Computed values

We ran vdW-DF-cx on chromium diarsenide [Pnnm] (parallel spin alignment) and found that its magnetic moment is 0.7 μB per atom.
We ran LDA on BaMn2As2O [P4/mmm] (spins up-up-down) and found that its magnetic moment is 0.3 μB per atom.
When Co₂GaGe (cobalt gallium germanide) [Fm3̄m] (+2.25% [111] uniaxial strain) is calculated with WC, the magnetic moment is 0.3 μB per atom.
When Ir₂As₅O₁₂ [C2/m] is calculated with PBEsol, the magnetic moment is 0.0 μB per atom.
We ran PBEsol on FeNi7B4 [Cmm2] (+3% shear strain between [001] and [010]) and found that its magnetic moment is 0.2 μB per atom.
When Mg4CrSTe4 [I-4] is calculated with r2SCAN, the magnetic moment is 0.4 μB per atom.
When FeRbO₆I [P312] (at 20 gigapascals) is calculated with HLE17, the magnetic moment is 0.2 μB per atom.
When Magnéli phase V₈O₁₅ (+1.5% [010] uniaxial strain) is calculated with r2SCAN, the magnetic moment is 0.4 μB per atom.
When Co₇Pd intermetallic [P6̄m2] (-0.5% (101̄0) biaxial strain) is calculated with PBEsol, the magnetic moment is 1.5 μB per atom.
When MnPd₈ intermetallic [I4/mmm] (-1% (110) biaxial strain) is calculated with PBEsol, the magnetic moment is 0.6 μB per atom.
When TbPdAl₅ intermetallic [P4/mmm] is calculated with LDA (VWN), the magnetic moment is 0.8 μB per atom.
We ran BEEF-vdW on VFe₂Pd₆ intermetallic [Fmmm] (remark: doubtful) and found that its magnetic moment is 0.6 μB per atom.
When L12 Pt₃Pu is calculated with LDA (VWN) (remark: doubtful), the magnetic moment is 1.1 μB per atom.
When Ir2Co8NiPt [C2] is calculated with MS-B86bl, the magnetic moment is 1.3 μB per atom.
We ran r2SCAN on triuranium octoxide [Cmmm] and found that its magnetic moment is 0.2 μB per atom.
When CeLuK₂F₈ (cerium lutetium potassium fluoride) [P4/mmm] is calculated with HSE06, the magnetic moment is 0.1 μB per atom.